Calculated properties

Y2MnAuC [P4/mmm], B substituting for C, 1 in 6
functional: DFT-r2SCAN
electronic density of states near the Fermi level (within about 0.4 eV): 0.501 states/eV per atom
net spin magnetization integrated over the cell: 0.000 Bohr magnetons
largest atomic spin magnetic moment: 3.187 Bohr magnetons

HgZn5S4Se2 [P1], neutral S-on-Se antisite (next to 4 Zn), 24-atom cell, from the pure elements
functional: DFT-HSE06
remark: doubtful: it includes the strain energy of another functional's geometry
defect formation enthalpy ΔH_f: -0.12 eV

Zr2RuGa8 [P4/mmm, tetragonal], Sn atom occupying a Ga lattice site (site 2 of 3), 1 in every 32 substituted
functional: DFT-HSE06
electronic density of states near the Fermi level (within about 0.4 eV): 0.324 states/eV per atom

Pt6CuIn [P4/mmm, tetragonal], neutral missing Pt atom (next to 4 Cu and 8 Pt), 32 atoms per supercell
functional: optB88-vdW
remark: doubtful: the average over energy may be far from the value at the Fermi level itself, and can even change the other way
electronic density of states near the Fermi level (within about 0.4 eV): 0.840 states/eV per atom

Te (tellurium) [Pm-3m, cubic], (001) face, t_film = 9.5 Å
functional: DFT-PBEsol
remark: doubtful
vacuum work function: 4.43 eV
observed: Te (P3121): work function 5 eV (photoelectric)

Ni3Ti-type TiPd3
functional: DFT-PBEsol
electronic density of states near the Fermi level (within about 0.4 eV): 0.473 states/eV per atom

Ta3WSe8 [Cm, monoclinic], neutral missing Se atom (site 4 of 8), 36-atom simulation cell, with respect to the elemental phases
functional: optB88-vdW
remark: doubtful: it includes the strain energy of another functional's geometry
defect formation enthalpy ΔH_f: 2.44 eV

MoPt5(010) [Cmmm, orthorhombic], t_film = 5.9 Å
functional: mBEEF
remark: doubtful: it includes the strain energy of another functional's geometry
surface formation energy: 1.73 J m⁻²